Computed values

Crystal & Case & Functional & Remark & Stable defect charge at EF − EV = 0, with EV that of a-HfO2 [e] & q at EF = E_CBM of amorphous HfO2 [e] \\
\hline
oxygen-vacancy–hydrogen complex near the interface of an amorphous HfO2 film on amorphous Al2O3 & 1.9 Å into the amorphous Al2O3 from interface 1 & DFT (r2SCAN) & one site in one model; shallow levels aren't counted; the passivant doesn't stay bonded at the defect & 3 & 1 \\
interstitial O near the interface of amorphous HfO2 on amorphous SiO2 & 5.0 Å into the amorphous SiO2 from interface 1, bonded to 1 O + 1 Si at charge 0, bonded to 2 Si at charge -2 & DFT (r2SCAN) & one site in one model; shallow levels aren't counted & 0.00 & -2 \\